First-principles data

amorphous InGaZnO4 (cooled at 270 K/ps), O atom (neighbours Ga at 1.78 Å (which has 4 O), Ga at 1.79 Å (4 O); 3.39 Å from the defect) at interstitial H (charge -1; as H on metal; nearest metals Zn at 1.6 Å, Zn at 1.8 Å, In at 2.7 Å, Zn at 3.2 Å and Zn at 3.6 Å); HSE06 ΔSCF on r²SCAN geometries (remark: not checked against measurements; a learned potential made the glass; the structure isn't a minimum in HSE06; usually not the lowest form at this charge; without the cell's charged background, about 0.2 eV higher per unit of positive charge); O 1s binding energy relative to the average for oxygen in the defect-free film -0.54 eV